Compound, System, Theory, Remark, Oxygen-17 quadrupolar coupling C_Q [MHz]
reduced-density amorphous InGaZnO₄ (ρ = 5.24 g cm⁻³), "O atom (bonded to 2 In and 1 Zn at 1.97 to 2.07 Å), non-defective cell, melt-quench realization 7", LAK on r2SCAN geometries, such values missed their lab check; a learned potential made the glass, -4.47